First-principles data

crystal & space group & system & method & remark & calculated E_gap [eV] & experimental value \\
\hline
Pb2Cd2SnSe5 & P-1, No. 2 & external pressure of 2 GPa & HSE12s & - & 0.79 & - \\
Mo2CrRuN4 & P3m1, No. 156 & P3m1 ordering, 9% unlike pairs & hybrid DFT (HSE06) & - & 0.00 & - \\
CrFBr2 & Immm & on the lattice of CrFCl2 & evGW@r2SCAN & - & 3.99 & - \\
FeCo3Pd & P1 & Cm order & hybrid DFT (HSE06) & - & 0.00 & - \\
arsenopyrite-type IrN2 & - & - & GLLB-SC & - & 0.59 & - \\
Ga2Al4AsSb5 & P3m1, No. 156 & - & hybrid DFT (HSE06) & - & 0.90 & - \\
Sr2ZrAu3Sb4 & P-4m2, No. 115 & in the unit cell of Sr2ZrPd3Sb4 & hybrid DFT (HSE06) & - & 0.00 & - \\
D019 MoCo3 & P6_3/mmc, No. 194 & - & HISS & - & 0.00 & - \\
ordered Sn1.5Ge0.5N & P6_3/mmc, No. 194 & - & DFT-PBEsol & - & 0.00 & - \\
Ga2PN & Pmc21 & - & DFT (r2SCAN) & - & 0.55 & - \\
MnZn & P4/mmm, No. 123 & in the unit cell of MnAl & hybrid DFT (HSE06) & - & 0.00 & - \\
In4N2PAs & Amm2, No. 38 & - & DFT-PBEsol & - & 0.00 & - \\
C16H8F2N2S2 & P2_1/c, No. 14 & - & HSE06+D3(BJ) & - & 0.85 & - \\
TaPd2Au & I4/mmm, No. 139 & in the unit cell of TaPd2Cu & DFT-PBEsol & - & 0.00 & - \\
CaPdO3 & P6_3/mmc, No. 194 & external pressure of 12 GPa & DD-r2SCANH & - & 3.15 & - \\
YAgSSe & P2_1, No. 4 & external pressure of 2 GPa & DFT (r2SCAN) & - & 1.40 & - \\
CrCo3Sb4 & P-3m1, No. 164 & parallel spins & hybrid DFT (HSE06) & - & 0.00 & - \\
Fr2CuCl5 & P4/mmm & -1.5% biaxial strain in the (001) plane & DFT-PBEsol & - & 0.00 & - \\
CaAl2O4 & P2_1/m, No. 11 & - & EV93 & - & 5.58 & - \\
Co7Ni5 & Pmm2 & - & hybrid DFT (HSE06) & doubtful: the cell isn't fully relaxed & 0.00 & - \\
1T-PtS2 & P-3m1 & +3.38% shear strain between [1-100] and [0001] & vdW-DF-cx & doubtful: it relaxed to a cell whose proportions differ from the given one's by over 8% & 0.00 & unstrained PtS2 (P-3m1): band gap 0.95 eV \\
Ir7Cd & Fm-3m & on the lattice of Ir7Ga & hybrid DFT (HSE06) & - & 0.00 & - \\
ordered WS1.5Se0.5 & R3m, No. 160 & (0001) plane strained biaxially by -2.4% & HSE06+D3(BJ) & - & 1.43 & - \\
Ca3Y & P4/mmm, No. 123 & - & hybrid DFT (HSE06) & - & 0.00 & - \\
Co8P8Te5Se3 & P1, No. 1 & -3% (001) biaxial strain, out-of-plane dimension fixed & hybrid DFT (HSE06) & - & 1.10 & - \\
Sc4AlC2Pb & P-6m2 & - & DFT (r2SCAN) & - & 0.00 & - \\
NbW4Mo5 & P4/mmm, No. 123 & - & rSCAN & - & 0.00 & - \\
Ni2AuAl & F-43m, No. 216 & in the unit cell of Ni2AuSn & MS2 & - & 0.00 & - \\
Cd4SnSiO8 & P2/m, No. 10 & - & hybrid DFT (HSE06) & - & 2.23 & - \\
Ca2MnMoO6 & I4/m, No. 87 & - & DFT-PBEsol & doubtful & 0.00 & - \\
X2-Sc2SiO5 & C2/c, No. 15 & (001) plane strained biaxially by +1.5% & evGW0@r2SCAN & - & 7.45 & - \\
SrLa2PbO6 & R-3, No. 148 & in the unit cell of CaLa2PbO6 & DFT (r2SCAN) & - & 3.40 & - \\